Simulation summary

DFT-r2SCAN gives substitutional Co in gamma-iron (x_Co = 3.7%) an avg. dopant–NN distance (12 neighbors) of 2.573 Å.
DFT-PBEsol gives a Ta-for-La substitution in rhombohedral lanthanum aluminate (space group R-3c) (1 in every 8 substituted) (remark: doubtful: the result may have an error that comes from the set-up or the analysis) an avg. dopant–NN distance (12 neighbors) of 2.602 Å.
DFT-PBEsol predicts that a Gd-for-Ba substitution in cubic perovskite BaNbO3 (space group Pm-3m) (1 in every 8 substituted) (remark: doubtful: the cells may differ in a second way, such as a distortion that only some of them made, so their differences needn't come from the stated change) has an avg. dopant–NN distance (12 neighbors) of 2.845 Å.
DFT-r2SCAN gives Zn substituting for In in BaInCrF6 (space group P3m1) (1 in 6) (remark: doubtful: the result may have an error that comes from the set-up or the analysis) an avg. dopant–NN distance (12 neighbors) of 2.839 Å.